Computed values

clean Rh(111), surface Rh atom (bonded to 9 Rh, and to N of the adsorbate; 0.1 Å above the adsorbate-free surface's top heavy atom) beside reacted SiH(NMe2)3 (split into C6H18N3Si (on Rh) and H (on Rh)), adsorption density 1.01 nm⁻²
functional: PBEsol ΔSCF on r2SCAN+rVV10 geometries
remark: its lab check passed, but had no case like this; other products may be lower
Fermi-referenced Rh 3d5/2 XPS binding energy calibrated to a single measured peak: 307.13 eV
ΔBE(Rh 3d5/2) vs. the substrate peak: -0.08 eV